ordinary Si-O bond near the interface of HfSiO4 with Si(001), 0.1 Å into the Si from interface 1, the upper (001) face of Si against HfSiO4, total charge 0, reaction: Si-O + HF → Si-F + H-O by HSE06 (remark: one path at one site in one model; an end point may not be fully relaxed; not checked against measurements) => reaction energy (final less initial state) 1.56 eV